{"compound": "Ir2PdSi2", "space_group": "P4/mbm, No. 127", "method": "PBEsol", "elastic stiffness constant C33 [GPa]": 513.6, "elastic stiffness constant C44 [GPa]": 62.04, "ν_VRH": 0.361, "longitudinal acoustic velocity (polycrystalline average) [km s⁻¹]": 5.227, "aggregate shear-wave velocity V_S [km s⁻¹]": 2.437, "θ_D from elastic constants [K]": 342.6}
{"compound": "AsHSr", "space_group": "P2_1/m, No. 11", "system": "Se incorporated on the As sublattice (SeAs), 1 in every 16 substituted", "method": "r2SCAN", "remark": "doubtful", "energy of substitution [eV]": -0.10}
{"compound": "Mg5Zr4(1 1 0) surface", "space_group": "I4/mmm, No. 139", "system": "d_slab = 13.9 Å", "method": "r²SCAN+SOC", "remark": "doubtful: it includes the strain energy of another functional's geometry", "surface energy σ [J/m2]": 1.89}
{"compound": "ScPt2Zn", "space_group": "I-4m2", "system": "(100) surface, 7.6 Å film", "method": "PBEsol", "work function [eV]": 4.28}
{"compound": "F6GeRb2", "space_group": "P6_3mc, No. 186", "system": "Ra incorporated on the Rb sublattice (RaRb) (site 1 of 2), 1 in every 8 substituted", "method": "r2SCAN", "remark": "doubtful: the cell isn't fully relaxed", "total spin magnetic moment of the cell [μ_B]": 1, "maximum local spin moment [μ_B]": 0.285}
{"compound": "tetragonal LaO4V", "space_group": "I4_1/amd, No. 141", "method": "HSE06", "elastic stiffness constant C44 [GPa]": 38.16, "ν_VRH": 0.356, "longitudinal acoustic velocity (polycrystalline average) [km s⁻¹]": 5.989, "aggregate shear-wave velocity V_S [km s⁻¹]": 2.829, "θ_D from elastic constants [K]": 383.3}
{"compound": "PtSeTe(0 1 0) surface", "space_group": "C2/m, No. 12", "system": "d_slab = 6.0 Å", "method": "r2SCAN", "DOS within ~0.2 eV of E_F [states/eV per atom]": 0.551}
{"compound": "AlInSb2(0 1 0) surface", "space_group": "Cm, No. 8", "system": "d_slab = 5.6 Å", "method": "PBEsol", "mean NN distance [Å]": 2.893, "slab thickness between the outermost nuclei [Å]": 3.540, "minimum interatomic distance [Å]": 2.821}